DFT results

* Sc3Au2CuZn3 (P31m, No. 157), neutral interstitial H, 27-atom cell, from the pure elements: r²SCAN+SOC (remark: doubtful: it includes the strain energy of another functional's geometry) formation energy -0.09 eV
* NbWMo3 (I4mm, No. 107), (100) face, 11.1 Å film: rev-vdW-DF2 density of states within about 0.2 eV of the Fermi level 0.905 states/eV per atom
* Cd2Zn4SSe5 (Cm, No. 8), Al replacing Zn (site 4 of 4), 1 in 12: LDA (remark: doubtful) substitution energy 0.67 eV
* Ni2Ge (P63/mmc), Mn substituting for Ge, 16.7% Mn: PBEsol lattice constant a 3.983 Å, lattice constant c 4.976 Å, mean distance from the doped site to its 11 nearest neighbours 2.514 Å, change in volume per atom -0.191 %
* Te2Se (P63mc, No. 186), 2D sheet, 1 layer: r²SCAN+D3(BJ) mean distance to the nearest neighbour 2.886 Å, height between the outermost atoms 3.446 Å, lattice constant a 4.068 Å
* Fe6Co, slab model of the (11-20) surface, about 10 Å thick ({321} on the underlying cubic axes): PBEsol work function 4.45 eV
* B-type Sc2O3 (C2/m), V substituting for Sc (site 3 of 3), 1 in 12: PBEsol (remark: doubtful: two programs disagree under PBEsol) largest spin moment on one atom 1.707 μB
* In5Al3As2Sb6 (Pm), Te substituting for Sb (site 1 of 6), 1 in 12: PBEsol (remark: doubtful) substitution energy -0.02 eV
* BaNiPtP3 (P21/c, No. 14): PBEsol mean distance from Pt to its 4 nearest neighbours 2.310 Å, mean distance from Ni to its 4 nearest neighbours 2.232 Å
* NiSn6Bi (C2/m, No. 12), (110) face, 17.1 Å film: r²SCAN+rVV10 density of states within about 0.2 eV of the Fermi level 0.412 states/eV per atom
* SnGeTe2 (Cm, No. 8), (010) face, 8.6 Å film: PBEsol surface energy 0.31 J/m²
* TaW2Al (Immm): HISS (remark: doubtful: it relaxed to a cell whose proportions differ from the given one's by over 8%) calculated band gap 0.00 eV
* Sc3Ir2Ga3 (P31m), Hf substituting for Sc, 1 in 9: r²SCAN density of states within about 0.4 eV of the Fermi level 0.538 states/eV per atom
* Sc5SiS5 (C2/m, No. 12), neutral S-on-Si antisite defect, 44-atom cell: r²SCAN density of states within about 0.4 eV of the Fermi level 0.270 states/eV per atom
* DyCu4In (F-43m), Ag substituting for In, 1 in 4: r²SCAN (remark: doubtful: the cells may be in different spin or electronic states, so their differences needn't come from the stated change) substitution energy -0.91 eV
* CaYPt2 (Amm2, No. 38), (110) face, 10.0 Å film: r²SCAN work function 3.21 eV
* Ba5SrS5O (Cm, No. 8): SevenNet-0 (machine-learned potential) bulk modulus 29 GPa
* AuGaSe2 (P42/m, No. 84), P replacing Se, 1 in 16: r²SCAN net spin moment of the cell 1 μB, largest spin moment on one atom 0.348 μB
* PtCu2Al (F-43m, No. 216), (110) face, 6.3 Å film: HSE06 work function 4.82 eV
* Sr3Si5 (P31m, No. 157), neutral vacancy on the Si sublattice (8-fold site), 48-atom cell: PBEsol density of states within about 0.4 eV of the Fermi level 0.341 states/eV per atom
* Ca2N (R-3m, No. 166), neutral interstitial O, 36-atom cell, N-rich: PBEsol formation energy -4.63 eV
* Rh3BSn (I4/mcm, No. 140), Ga replacing Sn, 1 in 6: r²SCAN+SOC substitution energy -0.07 eV
* Nb5V (C2/m, No. 12), (010) face, 20.4 Å film: optB88-vdW (remark: doubtful: it includes the strain energy of another functional's geometry) surface energy 2.11 J/m²
* MgZnSe2 (Pmc21), (010) surface, 14.2 Å film: WC ionization energy 5.88 eV
* MgSc2Sn2 (P4/mbm, No. 127), (100) face, 11.1 Å film: HSE06 work function 3.34 eV
* Ca3Cu8Ga3 (P-1, No. 2), neutral vacancy on the Ca sublattice (4-fold site), 28-atom cell: PBEsol largest shift of a host atom 0.220 Å
* Mg2Ni3P (P63/mmc, No. 194), (10-10) face, 12.7 Å film: LDA density of states within about 0.2 eV of the Fermi level 0.598 states/eV per atom
* Co3Ag2Cu2 (R3m, No. 160): EAM (force field) lowest optical phonon at the zone centre (negative if imaginary) 38.88 cm⁻¹
* Sc3Pd2Ge4 (C2/m), As substituting for Ge (9-fold site), 1 in 12: optB86b-vdW (remark: doubtful: it includes the strain energy of another functional's geometry) substitution energy -0.24 eV
* AgCuTeO (P4/nmm, No. 129): PBEsol (remark: without LO-TO splitting) highest zone-center phonon 580 cm⁻¹
* Ga3PAs2 (Cc, No. 9), (010) face, 11.8 Å film: PBEsol+D3(BJ) ionization energy 5.04 eV
* CaNi2Zn3 (P6/mmm, No. 191), Cu replacing Ni, 1 in 12: LDA density of states within about 0.4 eV of the Fermi level 0.472 states/eV per atom